Simulation summary

When a free-standing (100) film of 8 cation layers cut from anatase (I41/amd) TiO2 (2×1 cell, with 4 NH3 taken up on each face per 72 Å² cell) is calculated with r²SCAN+rVV10 (remark: not checked against measurements; sensitive to the arrangement of H; the k-mesh can miss a band edge), the VBM depth below the mean vacuum level of the two faces is 4.89 eV, the electron affinity averaged over both surfaces is 2.17 eV and the theoretical bandgap energy (counting any surface states) is 2.72 eV.
We ran HSE06 on r²SCAN+rVV10 geometries on a vacuum-separated Hf0.5Zr0.5O2 (001) slab containing 6 cation planes and constructed from the non-centrosymmetric orthorhombic structure (space group Pca2_1) (polar along c, alternating Hf/Zr cation planes, 26 Å² surface cell with 3 H2O added per face, faces named after the polarization direction as cut) (remark: not checked against measurements; the film left that phase as it relaxed, and what it became depends on the search; some molecules are loosely bound and turn easily; sensitive to the arrangement of H; the k-mesh can miss a band edge) and found that its ionisation energy I of the surface with negative bound charge is 5.77 eV, its electron affinity of the positive polar surface is 1.69 eV and its theoretical bandgap energy (counting any surface states) is 4.96 eV.
When a vacuum-separated ZrO2 (001) slab containing 6 cation layers and constructed from the monoclinic structure (space group P21/c) (dopants in the second cation layer: 1 Ca for Zr and 1 O vacancy in a bare 2×1 cell of 54 Å²) is calculated with r²SCAN+rVV10 (remark: not checked against measurements; includes a move of the O vacancy to the surface; the k-mesh can miss a band edge), the ionization potential (IP) at the face nearest the dopants is 6.95 eV, the ionization energy I of the face farther from the dopants is 8.11 eV, the electron affinity of the surface near the dopants is 2.75 eV, the far-side electron affinity is 3.91 eV and the theoretical bandgap energy (counting any surface states) is 4.20 eV.
We ran r²SCAN+rVV10 on an unsupported 6-cation-layer Hf0.5Zr0.5O2 (101) slab cleaved from the tetragonal P42/nmc phase (indexed on a 3.6 × 3.6 × 5.2 Å cell, Hf and Zr in alternate planes, with 2 H2O taken up on each face, doped with 1 La for Hf and 1 interstitial H per 45 Å² cell, dopants in the middle layers) (remark: not checked against measurements; sensitive to the arrangement of H; the k-mesh can miss a band edge) and found that its IE on the side of the slab with the higher vacuum level before doping is 6.89 eV, its IP (face with the lower vacuum level prior to doping) is 5.88 eV, its electron affinity at the face with the higher pre-doping vacuum level is 2.95 eV, its electron affinity at the face with the lower pre-doping vacuum level is 1.94 eV and its theoretical bandgap energy (counting any surface states) is 3.94 eV.
When a vacuum-separated Hf0.5Zr0.5O2 (100) slab containing 6 cation planes and constructed from the non-centrosymmetric orthorhombic structure (space group Pca2_1) (polarization along c, layer-ordered Hf/Zr, 1×2 surface cell, clean faces, 2 Nd on Hf sites and 1 O vacancy per 51 Å², dopants in the second cation layer on the side whose vacuum level was lower in the undoped film) is calculated with r²SCAN+rVV10 (remark: not checked against measurements; the doped film is only metastable; the k-mesh can miss a band edge; 4f levels left out), the IE on the side of the slab with the higher vacuum level before doping is 7.59 eV, the IP (face with the lower vacuum level prior to doping) is 6.55 eV, the electron affinity at the face with the higher pre-doping vacuum level is 4.22 eV, the electron affinity at the face with the lower pre-doping vacuum level is 3.18 eV and the theoretical bandgap energy (counting any surface states) is 3.37 eV.
When a substrate-free film of 6 cation layers cut parallel to (0001) from a wurtzite-type ZnO crystal (P63mc) (OH⁻/H⁺ adsorbed on the positive/negative polar surface, 2 of each per 2×2 supercell of area 36 Å²) is calculated with one-shot HSE06 on r²SCAN+rVV10 orbitals and geometries (remark: this method missed its lab check; sensitive to the arrangement of H; the k-mesh can miss a band edge), the ionization energy from the bulk VBM at the positive polar surface is 5.38 eV and the depth of the bulk valence band maximum below the vacuum level of the negative polar face is 5.91 eV.
We ran r²SCAN+rVV10 on an unsupported (111) nanosheet comprising 5 cationic layers of orthorhombic Pbcn-HfO2 (ε∥ = -3% (biaxial), both faces clean, (hkl) in the 4.9 × 5.7 × 5.2 Å setting) (remark: the same calculation in HSE06 missed its lab check; it may have no barrier to the lower form; only metastable; the k-mesh can miss a band edge) and found that its IE from the bulk valence band edge (higher-E_vac face) is 8.03 eV and its ionisation potential from the bulk valence band maximum at the lower-vacuum-level face is 7.28 eV.
We ran HSE06 on r²SCAN+rVV10 geometries on a free-standing (011) film of 8 cation layers cut from polar orthorhombic (Pca21) ZrO2 (polar axis c, at -3% biaxial strain, bare) (remark: this method missed its lab check; it may have no barrier to the lower form; only metastable; the k-mesh can miss a band edge) and found that its ionization energy from the bulk VBM at the positive polar surface is 7.08 eV and its depth of the bulk valence band maximum below the vacuum level of the negative polar face is 8.58 eV.
When a free-standing (111) film of 6 cation layers cut from monoclinic (P21/c) ZrO2 (bare, doped with 1 La for Zr and 1 interstitial H per 49 Å² cell, dopants in the middle layers) is calculated with one-shot HSE06 on r²SCAN+rVV10 orbitals and geometries (remark: not checked against measurements; the k-mesh can miss a band edge), the ionization potential (IP) at the face with the higher vacuum level is 7.85 eV, the ionisation energy on the lower-vacuum-level side is 7.81 eV, the χ (face with higher E_vac) is 2.50 eV, the χ (surface with lower E_vac) is 2.46 eV and the theoretical bandgap energy (counting any surface states) is 5.35 eV.
When a free-standing fluorite (Fm-3m) CeO2(100) slab with 6 cation layers (O → NH substitution, 1 per 29 Å² on each side) is calculated with HSE06 on r²SCAN+rVV10 geometries (remark: not checked against measurements; sensitive to the arrangement of H; the k-mesh can miss a band edge), the VBM depth below the mean vacuum level of the two faces is 6.19 eV, the electron affinity averaged over both surfaces is 4.07 eV and the theoretical bandgap energy (counting any surface states) is 2.12 eV.
We ran r²SCAN+rVV10 on a free-standing (10-10) film of 6 cation layers cut from wurtzite (P63mc) GaN (2×1 cell, bare, doped with 1 Sc for Ga per 33 Å² cell, dopants in the middle layers) (remark: not checked against measurements; the k-mesh can miss a band edge) and found that its ionization potential (IP) at the face with the higher vacuum level is 5.95 eV, its ionisation energy on the lower-vacuum-level side is 5.87 eV, its χ (face with higher E_vac) is 3.93 eV, its χ (surface with lower E_vac) is 3.85 eV and its theoretical bandgap energy (counting any surface states) is 2.02 eV.
When a vacuum-separated Hf0.5Zr0.5O2 (001) slab containing 6 cation planes and constructed from the non-centrosymmetric orthorhombic structure (space group Pca2_1) (polarization along c, alternating Hf and Zr planes, 1×2 surface cell, 2 × (OH⁻ on +P, H⁺ on −P), 2 Sm on Hf sites and 1 O vacancy per 53 Å² cell, dopants mid-film) is calculated with r²SCAN+rVV10 (remark: not checked against measurements; the doped film is only metastable; sensitive to the arrangement of H; the k-mesh can miss a band edge; 4f levels left out), the IE (positive polar face) is 6.80 eV, the ionisation energy I of the surface with negative bound charge is 6.98 eV, the electron affinity of the positive polar surface is 2.66 eV, the EA of the negatively polarized surface is 2.84 eV and the theoretical bandgap energy (counting any surface states) is 4.14 eV.
We ran r²SCAN+rVV10 on a free-standing (101)-cut membrane of rutile-structured GeO2 (P42/mnm) comprising 10 cationic layers (clean slab) (remark: the same calculation in HSE06 missed its lab check; the k-mesh can miss a band edge) and found that its bulk-referenced ionization potential (average of the two surfaces) is 7.75 eV.
We ran one-shot HSE06 on r²SCAN+rVV10 orbitals and geometries on a free-standing (100) film of 6 cation layers cut from polar orthorhombic (Pca21) ZrO2 (polar axis c, 1×2 cell, bare, doped with 1 Al for Zr and 1 F for O per 51 Å² cell, dopants in the second cation layer) (remark: not checked against measurements; the k-mesh can miss a band edge) and found that its ionization potential (IP) at the face nearest the dopants is 8.69 eV, its ionization energy I of the face farther from the dopants is 8.35 eV, its electron affinity of the surface near the dopants is 3.47 eV, its far-side electron affinity is 3.12 eV and its theoretical bandgap energy (counting any surface states) is 5.22 eV.
When a free-standing (001) film of 6 cation layers cut from polar orthorhombic (Pca21) Hf0.5Zr0.5O2 (polar axis c, Hf and Zr in alternate planes, 1×2 cell, with 2 × (OH⁻ added on the positive face and H⁺ added on the negative face), doped with 1 Zn for Hf and 1 O vacancy per 53 Å² cell, dopants in the middle layers) is calculated with one-shot HSE06 on r²SCAN+rVV10 orbitals and geometries (remark: not checked against measurements; the doped film is only metastable; sensitive to the arrangement of H; the k-mesh can miss a band edge), the IE (positive polar face) is 7.18 eV, the ionisation energy I of the surface with negative bound charge is 6.55 eV, the electron affinity of the positive polar surface is 2.16 eV, the EA of the negatively polarized surface is 1.54 eV and the theoretical bandgap energy (counting any surface states) is 5.01 eV.
We ran r²SCAN+rVV10 on a free-standing (110)-cut membrane of rutile-structured TiO2 (P42/mnm) comprising 6 cationic layers (p(2×1), clean surfaces, 1 La on Ti sites plus 1 H interstitial per 38 Å², dopants one cation layer below the surface) (remark: not checked against measurements; the k-mesh can miss a band edge) and found that its ionization potential (IP) at the face nearest the dopants is 8.04 eV, its ionization energy I of the face farther from the dopants is 7.56 eV, its electron affinity of the surface near the dopants is 5.73 eV, its far-side electron affinity is 5.26 eV and its theoretical bandgap energy (counting any surface states) is 2.31 eV.
We ran r²SCAN+rVV10 on a vacuum-separated Hf0.5Zr0.5O2 (-111) slab containing 6 cation layers and constructed from the monoclinic structure (space group P21/c) (Hf and Zr in alternate planes, with 2 H2O taken up on each face, doped with 1 Sr for Hf and 1 O vacancy per 44 Å² cell, dopants in the second cation layer at the face with the higher vacuum level before doping) (remark: not checked against measurements; sensitive to the arrangement of H; the k-mesh can miss a band edge) and found that its IE on the side of the slab with the higher vacuum level before doping is 5.99 eV, its IP (face with the lower vacuum level prior to doping) is 6.59 eV, its electron affinity at the face with the higher pre-doping vacuum level is 2.04 eV, its electron affinity at the face with the lower pre-doping vacuum level is 2.64 eV and its theoretical bandgap energy (counting any surface states) is 3.95 eV.
When a vacuum-separated ZrO2 (100) slab containing 6 cation planes and constructed from the non-centrosymmetric orthorhombic structure (space group Pca2_1) (polar axis: c, supercell: 1×2 (51 Å²), surfaces: bare, defects per supercell: 2 Sm_Zr + 1 V_O, dopant position: outermost cation layer) is calculated with one-shot HSE06 on r²SCAN+rVV10 orbitals and geometries (remark: not checked against measurements; the doped film is only metastable; the k-mesh can miss a band edge; 4f levels left out), the ionization potential (IP) at the face nearest the dopants is 6.94 eV, the ionization energy I of the face farther from the dopants is 8.35 eV, the electron affinity of the surface near the dopants is 1.99 eV, the far-side electron affinity is 3.40 eV and the theoretical bandgap energy (counting any surface states) is 4.95 eV.
When a free-standing (10-10) film of 6 cation layers cut from wurtzite (P63mc) ZnO (2×1 cell, bare, doped with 1 In for Zn and 1 N for O per 34 Å² cell, dopants in the second cation layer) is calculated with one-shot HSE06 on r²SCAN+rVV10 orbitals and geometries (remark: not checked against measurements; the k-mesh can miss a band edge), the ionization potential (IP) at the face nearest the dopants is 6.77 eV, the ionization energy I of the face farther from the dopants is 6.78 eV, the electron affinity of the surface near the dopants is 4.62 eV, the far-side electron affinity is 4.63 eV and the theoretical bandgap energy (counting any surface states) is 2.16 eV.
We ran one-shot HSE06 on r²SCAN+rVV10 orbitals and geometries on a vacuum-separated Hf0.5Zr0.5O2 (111) slab containing 6 cation planes and constructed from the non-centrosymmetric orthorhombic structure (space group Pca2_1) (polar axis c, Hf and Zr in alternate planes, with 1 × (OH⁻ added on the positive face and H⁺ added on the negative face), doped with 1 Ti for Hf per 45 Å² cell, dopants in the middle layers) (remark: not checked against measurements; sensitive to the arrangement of H; the k-mesh can miss a band edge) and found that its IE (positive polar face) is 7.35 eV, its ionisation energy I of the surface with negative bound charge is 6.76 eV, its electron affinity of the positive polar surface is 2.61 eV, its EA of the negatively polarized surface is 2.03 eV and its theoretical bandgap energy (counting any surface states) is 4.73 eV.
We ran r²SCAN+rVV10 on a free-standing (110)-cut membrane of rutile-structured TiO2 (P42/mnm) comprising 6 cationic layers (2×1 cell, bare, 1 Mg on Ti sites and 1 O vacancy per 38 Å² cell, dopants in the middle layers) (remark: not checked against measurements; the k-mesh can miss a band edge) and found that its ionization potential (IP) at the face with the higher vacuum level is 7.75 eV, its ionisation energy on the lower-vacuum-level side is 7.40 eV, its χ (face with higher E_vac) is 5.63 eV, its χ (surface with lower E_vac) is 5.28 eV and its theoretical bandgap energy (counting any surface states) is 2.12 eV.